Computed values

formula  theory  remark  result
Ru2Si/4H-SiC(0001) interface  r2SCAN with HSE06 band edges  this method failed its lab check  n-type SBH 1.24 eV; p-type SBH 1.90 eV
Ag(100) contact to 1L-SnSe  r2SCAN+rVV10  -  energy per unit area to separate the interface into unrelaxed slabs 0.891 J m⁻²; interface distance d 2.636 Å; contact work function 4.284 eV; VL shift on addition of the two-dimensional layer -0.266 eV
a-Al0.9Si0.1O0.34N0.8–4H-SiC interface  r2SCAN with hybrid band edges  a learned potential made the glass  valence band offset (barrier for holes) 0.97 eV
PtSi/Si(110) interface, with C segregated at the interface  r2SCAN with HSE06 band edges  this method failed its lab check  n-type SBH 0.80 eV; p-type SBH 0.32 eV
a-Al2O3 with a NiZr metal gate  DFT (r2SCAN)  a learned potential made the glass; this method failed a lab check: effective work function on HfO₂  Φm,eff 3.746 eV
Cd(0001) on Sc2Si2O7(111) (thortveitite structure)  r2SCAN+rVV10 with HSE06 band edges  -  n-type SBH 1.78 eV
amorphous Al0.5Ba0.5O0.76N0.33 on GaN  r2SCAN with hybrid band edges  a learned potential made the glass  valence band offset (barrier for holes) -0.79 eV
HfH2/Ge(111) interface  DFT (r2SCAN)  -  energy per unit interface area 0.79 J m⁻²
a-Al2O3 with a crystalline HfTi metal gate, with 7 interfacial O atoms per nm²  DFT (r2SCAN)  a learned potential made the glass  vacuum WF of the gate electrode with the dielectric removed 3.885 eV; work per unit area to separate the interface without relaxation 2.476 J m⁻²
a-HfSiO4 with a Zr3Hf metal gate  DFT (r2SCAN)  a learned potential made the glass; this method failed a lab check: effective work function on HfO₂  Φm,eff 3.980 eV
GaSe/GeI2 vdW heterojunction  r2SCAN+rVV10 with HSE06 band edges  this method failed a lab check: barrier for holes  valence-band edge of GeI2 above that of GaSe 0.077 eV
LaScO3(001) covered by Pb(111)  r2SCAN+rVV10  this method failed a lab check: a work of adhesion's change between two substrates  interfacial cleavage energy 0.58 J m⁻²; adhesion work (no more than twice the surface energy of the metal) 0.58 J m⁻²; wetting angle 76 deg
CoAl on AlAs(001)  DFT (r2SCAN)  -  energy per unit interface area 1.31 J m⁻²
I-42d AgAlTe2(110) on P-4m2 CdZnTe2(112) [zincblende (110)], fit 2  r2SCAN+rVV10  -  interfacial separation energy per unit area 0.79 J m⁻²; closest atomic contact across the interface 2.62 Å; dipole at the interface 0.12 eV
GaP(110) [F-43m]/SrN6(001) [Fddd] heterojunction  r2SCAN+rVV10 with HSE06 band edges  -  valence-band edge of GaP above that of SrN6 2.41 eV; conduction-band edge of GaP above that of SrN6 -0.29 eV
Si2N2O(110) [Cmc2_1]/GeSe(100) [Pnma] heterojunction  r2SCAN+rVV10 with HSE06 band edges  -  valence-band edge of Si2N2O above that of GeSe -2.31 eV; conduction-band edge of Si2N2O above that of GeSe 3.01 eV
Ti3Mg on amorphous Al2O3  r2SCAN with HSE06 band edges  a learned potential made the glass; doubtful  p-type SBH 4.73 eV
bilayer LaTe3  r2SCAN+rVV10  this method failed a lab check: work of separation  reversible work of separation per unit interface area 0.349 J m⁻²
InSb0.0625P0.9375–AlAs0.5625P0.125Sb0.3125 heterointerface on In0.4375Ga0.5625As(001)  HSE06 + SOC  -  conduction-band edge of AlAs0.5625P0.125Sb0.3125 above that of InSb0.0625P0.9375 0.516 eV; valence-band edge of InSb0.0625P0.9375 above that of AlAs0.5625P0.125Sb0.3125 -0.119 eV; calculated energy gap of InSb0.0625P0.9375 1.116 eV; calculated energy gap of AlAs0.5625P0.125Sb0.3125 1.513 eV
Nb(110) on CoSi(110) (FeSi structure)  r2SCAN+rVV10  -  interface spacing 1.74 Å
N-terminated tungsten carbide-type TaN(0001) covered by Ni(001)  r2SCAN+rVV10  -  interfacial cleavage energy 4.19 J m⁻²; adhesion work (no more than twice the surface energy of the metal) 4.19 J m⁻²; wetting angle 64 deg; interface spacing 1.60 Å
amorphous SiO2/largely crystalline HfO2 with an oxide layer of 75% La and 25% Ba  DFT (r2SCAN)  a learned potential made the glass  ΔVt -0.888 V; increase in stack thickness 2.964 Å; energy difference ΔE per cation relative to the parent oxide crystal -0.771 eV
TiO2-terminated BaTiO3(001) covered by Au(111)  r2SCAN+rVV10 with HSE06 band edges  -  n-type SBH 0.80 eV
a-Al2O3 with a crystalline Ta3AlC4 metal gate, with 7 interfacial O atoms per nm²  r2SCAN with HSE06 band edges  a learned potential made the glass; doubtful  p-type SBH 4.227 eV
a-HfO2 with a largely disordered La metal gate, with 7 interfacial O atoms per nm²  DFT (r2SCAN)  a learned potential made the glass; this method failed its lab check  Φm,eff 3.243 eV
SrSnO3–SrZrO3 heterointerface on SrZrO3(001)  a dielectric-dependent hybrid + SOC  this method failed a lab check: barrier for electrons  conduction-band edge of SrZrO3 above that of SrSnO3 1.972 eV
Te2SO7(010) [Pmn2_1]/ZrSiO4(110) [I4_1/amd] heterojunction  r2SCAN+rVV10 with HSE06 band edges  -  valence-band edge of Te2SO7 above that of ZrSiO4 -0.91 eV; conduction-band edge of Te2SO7 above that of ZrSiO4 -2.58 eV
B-terminated ZrB2(0001) covered by Cd(0001)  r2SCAN+rVV10  -  interfacial cleavage energy 2.36 J m⁻²; adhesion work (no more than twice the surface energy of the metal) 0.92 J m⁻²; wetting angle 0 deg; interface spacing 2.27 Å
CdO(100) [Fm-3m]/WSe2(0001) [P6_3/mmc] heterojunction  r2SCAN+rVV10 with HSE06 band edges  -  valence-band edge of CdO above that of WSe2 -0.46 eV; conduction-band edge of CdO above that of WSe2 -1.00 eV
La2Ni3 on c-BN(001)  r2SCAN with HSE06 band edges  this method failed its lab check  n-type SBH 4.18 eV; p-type SBH 1.60 eV
Mg4Nb2O9(0001) [P-3c1] covered by InSe(0001) [R3m]  r2SCAN+rVV10  -  work of separation (WoS) 0.39 J m⁻²; minimum distance across the interface d_min 2.83 Å; interfacial dipole energy 0.30 eV
Ti3Pt5/ZnTe(110) interface  DFT (r2SCAN)  -  energy per unit interface area 1.00 J m⁻²